r2SCAN+rVV10 run on a Si dangling bond (backed by three Si) near the interface of HfO2 on Si(001), 0.7 Å into the Si from interface 2, the lower (001) face of Si against HfO2, total charge 0, reaction: Si-Cl + H2O → Si-OH + HCl (remark: one path at one site in one model; an end point may not be fully relaxed; more than one step, with one saddle converged; not checked against measurements) finished: energy of the transition state relative to the neutral passivated site alone and H2O in the gas = 1.04 eV